Simulation summary

A Si dangling bond (backed by three Si, a centre of the Pb family) near the interface of SiO2 on Si(001) (model 3) (0.9 Å into the Si from interface 1, total charge 0, reaction: Si-H + HF → Si-F + H2) was studied in r2SCAN + transition-state theory with a kT/h prefactor (remark: one path at one site in one model; not checked against measurements), where its lg(k$_f$/s⁻¹), ZPE-corrected, at 125 °C equals -5.0 and its lg(k$_f$/s⁻¹), ZPE-corrected, at 400 °C equals 2.6.